We ran rev-vdW-DF2 on InSbS4 (P2/m) and found that its computed band-gap energy is 0.19 eV.